{"formula": "SiOCH, modeled as methylated amorphous SiO2 with 2.8 Si-CH3 and 1.4 OH per nm²", "case": "reaction O-H* + Ir(MeCp)(chd) → O-Ir(MeCp)(chd·H)* (Ir(MeCp)(chd) = (1,3-cyclohexadiene)(methylcyclopentadienyl)iridium) at a full inhibitor layer of (dimethylamino)trimethylsilane (bound by SiMe3(NMe2) + H* → SiC3H9* + C2H7N; 0.7 per nm²), at a gas pressure of 10 Pa, in a 1.45 nm² simulation cell", "xc": "transition-state theory on rev-vdW-DF2//r2SCAN+rVV10", "remark": "not checked against measurements; one patch of a glass that a learned potential made; the product can fall back, so it assumes a further step that takes 1 s; the slab may have a lower form; with estimated vibrations", "log10 of the net rate per site in s⁻¹ at 150 °C, for this reaction in the absence of competing ones": -19.4, "log10 of the net rate per site in s⁻¹ at 250 °C, for this reaction in the absence of competing ones": -17.9, "log10 of the net rate per site in s⁻¹ at 350 °C, for this reaction in the absence of competing ones": -17.5}
{"formula": "pristine Ru(0001)", "case": "reaction Ru(acac)3 → C15H20O6Ru* + H* (by C-H scission; Ru(acac)3 = tris(acetylacetonato)ruthenium) at a full inhibitor layer of (dimethylamino)trimethylsilane (bound by SiMe3(NMe2) → SiC5H14N* + ½ H2; 1.9 per nm²), at a gas pressure of 10 Pa, in a 1.57 nm² simulation cell", "xc": "transition-state theory on r2SCAN+rVV10", "remark": "not checked against measurements; an unconfirmed saddle; assumes that the H is carried off; the inhibitors move aside, over an unknown barrier; with estimated vibrations", "log10 of the net rate per site in s⁻¹ at 150 °C, for this reaction in the absence of competing ones": -4.6, "log10 of the net rate per site in s⁻¹ at 250 °C, for this reaction in the absence of competing ones": -5.0, "log10 of the net rate per site in s⁻¹ at 350 °C, for this reaction in the absence of competing ones": -5.3}
{"formula": "pristine Cu(111)", "case": "reaction Ru(tmm)(CO)3 → Ru(tmm)(CO)2* + CO* (Ru(tmm)(CO)3 = tricarbonyl(trimethylenemethane)ruthenium) at a full inhibitor layer of methanesulfonic acid (bound by MeSO3H → CH3SO3* + ½ H2; 5.4 per nm²), less one molecule per cell,, at a gas pressure of 10 Pa, in a 1.48 nm² simulation cell", "xc": "transition-state theory on optB88-vdW//r2SCAN+rVV10", "remark": "not checked against measurements; from a constrained structure, not a true saddle; the inhibitors move aside, over an unknown barrier; the product can fall back, so it assumes a further step that takes 1 s; the reference layer relaxed to a lower form; with estimated vibrations", "log10 of the net rate per site in s⁻¹ at 150 °C, for this reaction in the absence of competing ones": -19.5}
{"formula": "amorphous HfO2 with 6.7 OH/nm²", "case": "reaction HfCl4 → HfCl3* + Cl* at a full inhibitor layer of 1,2-ethanedithiol (bound by ethanedithiol + OH* → C2H5S2* + H2O; 3.3 per nm²), at a gas pressure of 10 Pa, in a 1.19 nm² simulation cell", "xc": "transition-state theory on optB88-vdW//r2SCAN+rVV10", "remark": "not checked against measurements; one patch of a glass that a learned potential made; the product can fall back, so it assumes a further step that takes 1 s; with estimated vibrations", "log10 of the net rate per site in s⁻¹ at 150 °C, for this reaction in the absence of competing ones": -7.8, "log10 of the net rate per site in s⁻¹ at 250 °C, for this reaction in the absence of competing ones": -8.6, "log10 of the net rate per site in s⁻¹ at 350 °C, for this reaction in the absence of competing ones": -9.4}